{"compound": "(101) surface of α-cristobalite SiO₂ with a single-silanol density of 4.9 nm⁻²", "system": "N atom (in C9H27N3Sn; bonded to H, 2 C and Sn; donating an H bond to O) of reacted Sn(iPr)(NMe2)3 (turned into C9H27N3Sn (with H2 from the slab, on O)), coverage 0.61 per nm²", "method": "r2SCAN ΔSCF on r2SCAN+rVV10 geometries", "remark": "not checked against measurements; other products may be lower", "core-level N 1s binding-energy shift (relative to N bonded to 2 C and Sn in gaseous Sn(iPr)(NMe2)3) [eV]": 2.62, "initial-state part of the N 1s shift (relative to N bonded to 2 C and Sn in gaseous Sn(iPr)(NMe2)3) [eV]": 3.00, "final-state (screening) part of the N 1s shift (relative to N bonded to 2 C and Sn in gaseous Sn(iPr)(NMe2)3) [eV]": -0.38}
{"compound": "beta-Si₃N₄", "space_group": "P6₃/m, No. 176", "system": "pair made of a Ge-on-Si substitution and H in an interstitial position, charge -1, atom: N with 2 Si at 1.70 Å and 1 Ge at 2.03 Å, 1.8 Å from the defect", "method": "PBEsol ΔSCF on r2SCAN geometries", "remark": "such values missed their lab check", "N 1s XPS chemical shift vs. the equivalent site in the defect-free crystal [eV]": -1.48, "N 1s XPS chemical shift vs. the mean of all nitrogen sites in the defect-free crystal [eV]": -1.38}
{"compound": "amorphous InGaZnO4 with 6.9 OH per nm²", "system": "N atom (bonded to 2 C and Zr, and to Ga of the surface; N-C 1.47 Å, N-Zr 2.35 Å, N-surface Ga 2.16 Å) of intact adsorbed ZrCp(NMe2)3, coverage 0.86 per nm²", "method": "r2SCAN ΔSCF on r2SCAN+rVV10 geometries", "remark": "not checked against measurements; one small patch, and a learned potential made the glass; the surface is metastable, as it has a lower form; at best metastable, as a reacted form is lower", "nitrogen 1s binding energy minus that of nitrogen bonded to 2 carbon atoms and one zirconium atom in gaseous ZrCp(NMe2)3 [eV]": 0.23, "initial-state part of the N 1s shift (relative to N bonded to 2 C and Zr in gaseous ZrCp(NMe2)3) [eV]": 1.32, "final-state (screening) part of the N 1s shift (relative to N bonded to 2 C and Zr in gaseous ZrCp(NMe2)3) [eV]": -1.09}
{"compound": "wurtzite AlN", "space_group": "P63mc", "system": "B on Al's site next to Si on Al's site, charge +1, atom: N with 1 Si at 1.72 Å and 2 Al at 1.88 to 1.89 Å, 1.7 Å from the defect", "method": "PBEsol ΔSCF on r2SCAN geometries", "remark": "such values missed their lab check", "binding-energy shift of the N 1s photoemission peak from its position in the defect-free material [eV]": 0.12}
{"compound": "O-precovered Ru(0001) (0.25 ML, hcp sites, 2×2)", "system": "N atom (bonded to 2 H and C, and to Ru of the surface; donating 2 H bonds to O) of intact adsorbed tBuNH2, coverage 0.99 per nm²", "method": "RPBE ΔSCF on r2SCAN+rVV10 geometries", "remark": "not checked against measurements", "core-level N 1s binding-energy shift (relative to N bonded to 2 H and C in gaseous tBuNH2, after adding the adsorbate-free surface's work function) [eV]": -0.20}
{"compound": "monoclinic HfO₂", "system": "pair made of N in an interstitial position and N in an interstitial position, charge +2, on the O site with 3 Hf at 2.04 to 2.14 Å, atom: N with 1 N at 1.22 Å, 1 O at 1.36 Å and 3 Hf at 2.30 to 2.95 Å, part of the defect", "method": "r2SCAN ΔSCF", "remark": "such values missed their lab check", "N 1s core-level shift with respect to N_O in the -1 charge state [eV]": 7.63, "initial-state N 1s binding-energy shift with respect to the N_O defect with charge -1 [eV]": 7.15, "final-state contribution to the N 1s core-level shift relative to N on the O site in charge state -1 [eV]": 0.48}
{"compound": "2H-WS₂", "system": "pair made of a N-on-S substitution and H in an interstitial position, 2H polytype, at the measured lattice, charge 0, atom: N with 1 H at 1.02 Å and 3 W at 2.10 Å, part of the defect", "method": "PBEsol ΔSCF on r2SCAN geometries", "remark": "such values missed their lab check", "N 1s core-level shift with respect to N_S in the -1 charge state [eV]": 1.94}
{"compound": "bare TiN(100) surface", "system": "N atom (in C2H6N; bonded to 2 C, and to Ti of the surface) of the adsorbed product of the step SiMe3(NMe2) → SiMe3* + NMe2*, coverage 0.86 per nm²", "method": "RPBE ΔSCF on r2SCAN+rVV10 geometries", "remark": "not checked against measurements; the product may have lower forms; the hole is probably overscreened in this small cell", "N 1s BE shift from N attached to 2 C and one Si in TMSDMA vapor, after addition of the adsorbate-free substrate's work function [eV]": -3.13}
{"compound": "wurtzite GaN", "space_group": "P63mc", "system": "Sb on Ga's site, charge 0, atom: N with 4 Ga at 1.89 to 2.22 Å, 2.7 Å from the defect", "method": "r2SCAN ΔSCF", "remark": "such values missed their lab check", "binding-energy shift of the N 1s photoemission peak from its position in the defect-free material [eV]": -1.40, "initial-state contribution to the N 1s core-level shift relative to the perfect crystal [eV]": -1.22, "final-state contribution to the N 1s core-level shift relative to the perfect crystal [eV]": -0.18}
{"compound": "SiO₂ on the Si₃N₄ substrate in model 2", "system": "N atom (bonded to 3 Si at 1.75 to 1.79 Å; 1.8 Å from the defect's centre; 1.3 Å into the amorphous Si3N4 from the interface) at a Si dangling bond (backed by three N) (charge 0; spin moment 1 μB; 2.4 Å into the amorphous Si3N4 from the interface) in a stack", "method": "r2SCAN ΔSCF on HSE06 geometries", "remark": "atoms' shifts narrowly missed their lab check; one small model of the interface; the mean of any spin-split line", "N 1s chemical shift from the average binding energy in the bulk-like region of the amorphous Si₃N₄ in the absence of the defect [eV]": 0.31}
{"compound": "amorphous Al₂O₃ surface with OH at an areal density of 7.2 nm⁻²", "system": "N atom (in C12H33HfN4; bonded to H, 2 C and Hf; donating an H bond to O) of reacted Hf(NEtMe)4 (turned into C12H33HfN4 (with H from the slab, on O)), coverage 0.45 per nm²", "method": "r2SCAN ΔSCF on r2SCAN+rVV10 geometries", "remark": "not checked against measurements; one small patch, and a learned potential made the glass; the surface is metastable, as it has a lower form; other products may be lower", "N 1s binding energy shift vs. N bound to 2 C and Hf in gaseous TEMAH [eV]": 1.94, "ΔBE_initial-state(N 1s) vs. N bonded to 2 C and Hf in Hf(NEtMe)4(g) [eV]": 2.18, "final-state term ΔE_final of the N 1s binding-energy shift from N with 2 C and one Hf as nearest neighbours in Hf(NEtMe)4 vapour [eV]": -0.24}
{"compound": "Ir(111)-(2×2) with 0.25 ML of O in fcc sites", "system": "N atom (bonded to O of the surface) of reacted NF3 (split into NO (with O from the slab, with no bond to the surface) and 3 × F (on Ir)), coverage 0.98 per nm²", "method": "r2SCAN ΔSCF on r2SCAN+rVV10 geometries", "remark": "not checked against measurements; other products may be lower", "N 1s CLS relative to N coordinated to 3 F in an isolated NF₃ molecule, with the pre-adsorption surface work function added [eV]": -7.71, "N 1s binding-energy shift excluding final-state relaxation, with the pre-adsorption surface work function added (reference: N bonded to 3 F in gas-phase NF₃) [eV]": -0.91, "relaxation contribution to the N 1s chemical shift relative to N bonded to 3 F in the free NF₃ molecule, after addition of the adsorbate-free substrate's work function [eV]": -6.80}
{"compound": "Si3N4 on the polar faces of Al0.25Ga0.75N", "system": "N atom (bonded to 3 Ga at 1.86 to 1.87 Å; 5.6 Å from the defect's centre; 0.8 Å into the Al0.25Ga0.75N from the interface at the N face (000-1) of Al0.25Ga0.75N) at an N vacancy (charge -1; 1.4 Å into the amorphous Si3N4 from the interface at the N face (000-1) of Al0.25Ga0.75N) in a stack", "method": "HSE06 ΔSCF", "remark": "atoms' shifts narrowly missed their lab check; one small model of the interface; not converged with the cell's size", "N 1s core-level shift relative to the mean binding energy inside defect-free Al₀.₂₅Ga₀.₇₅N [eV]": -1.17}
{"compound": "bare Cu(111) slab", "system": "N atom (in C6H16NSi; bonded to 2 C and Si) of reacted SiH3(NiPr2) (split into C6H16NSi (on Cu) and H (on Cu)), coverage 1.14 per nm²", "method": "PBEsol ΔSCF on r2SCAN+rVV10 geometries", "remark": "not checked against measurements; other products may be lower", "N 1s CLS (reference: N bonded to 2 C and Si in SiH₃(NiPr₂) gas, WF of the adsorbate-free surface added) [eV]": -0.88}
{"compound": "cubic BN", "system": "pair made of a C-on-B substitution and H in an interstitial position, charge 0, atom: N with 1 C at 1.48 Å and 3 B at 1.53 to 1.60 Å, 1.5 Å from the defect", "method": "HSE06 ΔSCF on r2SCAN geometries", "remark": "such values missed their lab check", "binding-energy shift of the N 1s photoemission peak from its position in the defect-free material [eV]": 0.94}
{"compound": "Mo(110)-(2×1)-O (θ = 1/2, 3-fold hollow sites)", "system": "N atom (in C6H16NSi; bonded to 2 C and Si) of reacted SiH3(NiPr2) (split into C6H16NSi (on O) and H (on Mo)), coverage 0.89 per nm²", "method": "PBEsol ΔSCF on r2SCAN+rVV10 geometries", "remark": "not checked against measurements; other products may be lower; the hole is probably overscreened in this small cell", "N 1s CLS (reference: N bonded to 2 C and Si in SiH₃(NiPr₂) gas, WF of the adsorbate-free surface added) [eV]": -0.19}
{"compound": "Si(100)-(2×1), with one OH and one H on each dimer, and every OH on the same side of the row", "system": "N atom (in C12H33HfN4; bonded to H, 2 C and Hf) of reacted Hf(NEtMe)4 (turned into C12H33HfN4 (with H from the slab, on O)), coverage 0.42 per nm²", "method": "HSE06 ΔSCF on r2SCAN+rVV10 geometries", "remark": "not checked against measurements; other products may be lower", "N 1s binding energy shift vs. N bound to 2 C and Hf in gaseous TEMAH [eV]": 1.63}